Simulation summary

zinc-blende BP in F-43m, (211) surface by r²SCAN+rVV10 (remark: may be polar) -> γ_surf 2.7 J m-2
cubic thallium iodide, (210) surface by r²SCAN+rVV10 -> γ_surf 0.3 J m-2
Zn16Mg7PbS24 in Pm, (010) surface by r2SCAN -> γ_surf 0.4 J m-2
Ga2BiTe3 in Immm, (103) surface by RPBE -> γ_surf 0.1 J m-2